Simulation summary

## V_O with 2 added F near the a-SiO2/a-InGaZnO4 interface, distance from interface 2 into the amorphous InGaZnO4: 2.2 Å
HISS results
remark: one site in one model; the defect moves or rebonds away from this site; an unsure charge correction; a lower structure may be missing; not checked against measurements
passivation reaction energy referenced to F2 molecules, with the Fermi level at mid-gap of amorphous InGaZnO4 (negative = exothermic): -4.93 eV
passivation reaction energy ΔE (reactants 2 HF, product H2, negative if exothermic), EF at amorphous InGaZnO4 midgap: 1.15 eV